Calculations on a Cs(i)^× center in Cs2 Pd1 Se1 Te1 (Imm2) (35-atom simulation cell, with respect to the elemental phases) with optB88-vdW (remark: doubtful: it includes the strain energy of another functional's geometry) yield a defect formation energy of 1.16 eV.
With r2SCAN+SOC, we obtain for a N(i)^× center in Cs1 O6 Te2 (Fd-3m) (36-atom simulation cell, with respect to the elemental phases) a defect formation energy of 2.90 eV.
Calculations on a V(Mo)^× center (next to 1 S, 2 Se and 3 Te) in a sheet of Mo2 S1 Se1 Te2 (36-atom simulation cell, with respect to the elemental phases) with r2SCAN+D3(BJ) yield a defect formation energy of 4.78 eV.
Calculations on a neutral Ag interstitial in AgCuIn4 (Fmmm) (24-atom cell, from the pure elements) with PET-OMat-S (machine-learned potential) yield a defect formation energy of 0.40 eV.
With hybrid DFT (HSE06), we obtain for an As(In)^× center in As1 In2 La5 (I4/mcm) (32-atom simulation cell, with respect to the elemental phases) (remark: doubtful: it includes the strain energy of another functional's geometry) a defect formation energy of -1.55 eV.
With rMS-RPBEl, we obtain for a V(Te)^× center (site 1 of 4) in Cd1 Hg5 Se2 Te4 (Cm) (36-atom simulation cell, with respect to the elemental phases) (remark: doubtful: it includes the strain energy of another functional's geometry) a defect formation energy of 1.09 eV.
Calculations on a neutral As vacancy (site 3 of 4) in a sheet of SiAs2 (48-atom cell, As-rich) with DFT (r2SCAN) yield a defect formation energy of 2.20 eV.
With PET-OMat-S (machine-learned potential), we obtain for a V(Sn)^× center in Nb1 Ni1 Sn1 (P63/mmc) (36-atom simulation cell, with respect to the elemental phases) a defect formation energy of 2.21 eV.
With DFT (PBEsol), we obtain for a V(S)^× center in Cu2 S1 Te1 (I-42d) (32-atom simulation cell, with respect to the elemental phases) a defect formation energy of 1.77 eV.
With TPSS, we obtain for an Al(Ti)^× center in Al3 N4 Ti1 (I4/mmm) (40-atom simulation cell, with respect to the elemental phases) (remark: doubtful: it includes the strain energy of another functional's geometry) a defect formation energy of -0.25 eV.
With DFT (PBEsol), we obtain for a neutral Ag-on-Pd antisite (site 1 of 4) in Pd8AgZn2 (C2/m) (33-atom cell, from the pure elements) a defect formation energy of 0.12 eV.
With hybrid DFT (HSE06), we obtain for a neutral Sb vacancy (site 1 of 3) in InAl5P3Sb3 (P3m1) (48-atom cell, from the pure elements) (remark: doubtful: it includes the strain energy of another functional's geometry) a defect formation energy of 1.32 eV.
Calculations on a Ti(Mn)^× center in Mn1 O4 Ti1 (Cccm) (36-atom simulation cell, with respect to the elemental phases) with MS1 (remark: doubtful: it includes the strain energy of another functional's geometry) yield a defect formation energy of -3.28 eV.
With SevenNet-l3i5 (machine-learned potential), we obtain for an I(i)^× center in As1 Ca2 I1 (R-3m) (28-atom simulation cell, with respect to the elemental phases) a defect formation energy of 0.67 eV.
Calculations on a V(Co)^× center in Co1 Ru5 (R32) (24-site supercell, μ_Ru at the Ru-rich limit) with DFT (PBEsol) yield a defect formation energy of 2.78 eV.
With hybrid DFT (HSE06), we obtain for a W(Se)^× center (next to 2 Ta and 1 W) in Se4 Ta1 W1 (Pmma) (24-atom simulation cell, with respect to the elemental phases) (remark: doubtful: it includes the strain energy of another functional's geometry) a defect formation energy of 4.71 eV.